DFT results

TiZn3 on AlN(000-1)
functional: r2SCAN
interface energy: 1.74 J/m2